1. Li6WO6 (space group R-3): r2SCAN meta-GGA energy spacing of the two uppermost valence bands 0.06 eV
2. C18H14F4N2O2 (space group P-1): r2SCAN+rVV10 effective mass of electrons 8.70 mₑ
3. Ge$_{2}$RhRuY$_{2}$ (space group Pmc2$_{1}$): r2SCAN meta-GGA V$_{zz}$ at the Ru nucleus 6.17 ×10²¹ V/m², electric field gradient asymmetry η at the ruthenium nucleus 0.35, absolute value of eQV_zz/h at the ruthenium nucleus 68.6 MHz, frequency of the uppermost Ru NQR line 20.1 MHz, V$_{zz}$ at the Rh nucleus 3.90 ×10²¹ V/m², electric field gradient asymmetry η at the rhodium nucleus 0.47
4. AmFr$_{2}$O$_{4}$ (space group I4/mmm): r2SCAN meta-GGA V$_{zz}$ at the Fr nucleus 4.60 ×10²¹ V/m², electric field gradient asymmetry η at the francium nucleus 0.09
5. AcCl$_{8}$MnTl$_{2}$ (space group P-1): r2SCAN+U+rVV10 Mn–Cl nearest-neighbor distance 2.23 Å, Ac–Cl nearest-neighbor distance 2.90 Å, Tl–Cl nearest-neighbor distance 3.04 Å
6. B$_{2}$InZr$_{2}$ (space group Cmmm): r2SCAN meta-GGA minimum B–B interatomic distance 1.71 Å, Zr–B nearest-neighbor distance 2.44 Å, minimum In–In interatomic distance 3.14 Å
7. caesium tungstate (space group Pnma): HSE06 hybrid DFT computed band gap 6.40 eV
8. Si$_{2}$Y$_{3}$Zn$_{4}$ (space group C2/m): r2SCAN meta-GGA color coordinate L* 73, CIELAB a* 3, b* (CIELAB color) 1, colour coordinate C* (CIELAB) 3